{"formula": "Mo substituting for Al at the Σ3 (112)[1-10] symmetric tilt grain boundary in CsCl-type RuAl", "case": "4.59 solute atoms per nm²", "xc": "r2SCAN + Landauer transport", "remark": "this method missed its lab check on pure metals' clean boundaries; may not be converged", "segregation-induced change in GB specific resistance [fΩ m²]": 0.588, "RA [fΩ m²]": 1.24, "average electron reflection coefficient [%]": 63.0, "G/A (Landauer) [×10¹⁵ S/m²]": 0.5063}